Calculated properties

compound, case, method, result
α-cristobalite SiO2(101) with 4.9 Cl per nm², "etch step (*O)3SiCl + HF(g) → (*O)3SiF + HCl(g) (HF replacing Cl), 1.63 nm² cell", r²SCAN+rVV10, length of the newly formed Si–F bond in the product 1.57 Å
(2×1)-reconstructed Si(100) carrying one F on every dimer atom, "etch step F(g) → F (on its neighbour Si), with the surface's Si-Si parted (the first reaction of F• near the Ge-Si back bond of (*Si)2GeF2; once the site has reacted with 1 F2; Ge in place of the reacting Si atom), A = 1.18 nm² per surface cell", r²SCAN+rVV10, length of the newly formed Si-F bond in the product 1.64 Å